LiCuIn2S4 in I-4, neutral In-on-Cu antisite, 40-atom cell; PBEsol; calculated largest eigenvalue gap in the neighborhood of the Fermi level: 0.546 eV; calculated electronic gap between occupied and empty levels: 0.421 eV
monoclinic Al2 Cu1 Ti3 in P2/m, #10, (001) facet, d_slab = 6.8 Å; HSE06; work function: 4.2 eV
monoclinic Si1 Sn1 in P21, #4; BEEF-vdW (remark: doubtful: it includes the strain energy of another functional's geometry); ΔE_mix vs. P43212 Si and P43212 Sn: 138.2 meV/atom
tetragonal Au1 Ba1 Ga1 Zn2 in I4mm, #107, neutral gallium interstitial, supercell of 25 atoms; WC; density of electronic states g(E) within roughly 0.4 eV on either side of the Fermi level: 0.436 states/eV per atom
tetragonal Pd1 Rh8 in I4/mmm, #139, neutral boron interstitial defect, in the rhodium-rich limit, using a cell of 27 atoms; PBEsol; ΔEf: -0.1 eV
triclinic Nb3 O6 W1 in P1, #1, neutral hydrogen interstitial defect, 30-atom supercell, referenced to the pure elements; r2SCAN (remark: doubtful: the cells may differ in a second way, such as a distortion that only some of them made, so their differences needn't come from the stated change); ΔEf: 0.0 eV
cubic Ca1 Sn1 Zn1 in F-43m, #216, (110) facet, d_slab = 7.0 Å; r2SCAN+D3(BJ)-ATM; ionization potential: 3.9 eV
monoclinic Hf1 Se3 Te1 Zr1 in C2/m, #12, 2D form, 1-layer slab; HSE06+D3; cleaving energy: 0.2 J m⁻²
tetragonal Rh8 Sn1 in I4/mmm, #139, (100) facet, d_slab = 8.1 Å; PBEsol; density of electronic states g(E) within roughly 0.2 eV on either side of the Fermi level: 1.766 states/eV per atom
orthorhombic Al4 Au1 Ru3 in Pmmm, #47, germanium dopant on an aluminum site (next to 6 Al and 8 Ru), on 1 of 16 sublattice sites; r2SCAN; unit-cell edge length a: 3.086 angstrom; b-axis length: 4.196 angstrom; unit cell dimension c: 8.479 angstrom; mean dopant-site bond length (CN = 14): 2.777 angstrom; lattice volume change on a per-atom basis: -0.082 %
zinc blende ZnS, rhodium dopant on a zinc site, 6.25% Rh-doped; PBEsol+DMFT; largest screened d-shell local moment in the paramagnetic phase: 2.300 μ_B; maximum short-time (τ = 0) d-shell moment: 2.417 μ_B
tetragonal O2 Te1 U2 in I4/mmm, #139, (101) facet, d_slab = 7.4 Å; PBEsol+SOC (remark: doubtful); work function: 2.4 eV
rhombohedral As2 Ca1 Ge2 in R-3m, #166, 2D form, 1-layer slab; r2SCAN+rVV10; cleaving energy: 0.8 J m⁻²
YFeIn5 in P4/mmm, neutral Y-on-Fe antisite, 28-atom cell; r2SCAN; density of electronic states g(E) within roughly 0.4 eV on either side of the Fermi level: 0.410 states/eV per atom; near-EF spin polarization: 3.93 %; net spin magnetic moment per cell: 2.752 μ_B; largest atomic spin magnetic moment: 2.652 μ_B
wolframite-type NiMoO4 in P2/c, Ti substituting for Mo, 1 in 8; PBEsol (remark: not the ground state); calculated electronic gap between occupied and empty levels: 0.000 eV
B19 WIr, (110) facet, d_slab = 3.5 Å; r2SCAN; density of electronic states g(E) within roughly 0.2 eV on either side of the Fermi level: 0.758 states/eV per atom